DFT results

## CrMnTe2 (P-3m1), (10-10) facet, 7.1-Å-thick slab
GGA-PBEsol results
⟨dNN⟩: 2.741 angstrom
height difference between the highest and lowest nuclei in the film: 5.917 angstrom
closest atom–atom distance: 2.718 angstrom

## Hf3TiO8 (I-42m), neutral H in an interstitial position, 24-atom host supercell
GGA-PBE results
total magnetic moment per cell: 1 μB
largest local magnetic moment (spin contribution): 0.473 μB

## SrAl4 (I4/mmm), (1 0 0) facet, 6.6-Å-thick slab
GGA-PBE results
remark: doubtful: it includes the strain energy of another functional's geometry
γ_surf: 0.90 J m-2

## α-WSi2, (1 1 0) facet, 11.4-Å-thick slab
PET-OMat-S (machine-learned potential) results
γ_surf: 2.04 J m-2